First-principles data

With B3LYP-D4/C-PCM, we obtain for the second transition state in the aqueous cleavage of the Sn-O bond of Sn(OH)3-OZn(OH)(H2O)2 (a cluster model of an oxide of In, Ga, Zn or Sn, such as IGZO or ITO) by F⁻ (3 further explicit waters, etchant at 1 mol/L, a path on which the metal first binds the new group; at this point: Sn-O breaks) a Sn–O(leaving group) distance of 3.110 Å and an imaginary frequency magnitude of 100 cm⁻¹.
Calculations on the third transition state in the aqueous cleavage of the Sn-O bond of Sn(OH)3-OZn(OH)(H2O)2 (a cluster model of an oxide of In, Ga, Zn or Sn, such as IGZO or ITO) by HF with H3O⁺ (3 further explicit waters, etchant at 1 mol/L, its parts already together, a path on which the metal first binds the new group; at this point: Sn-O breaks) with B3LYP-D4/C-PCM yield a Sn–O(leaving group) distance of 3.272 Å and an imaginary frequency magnitude of 92 cm⁻¹.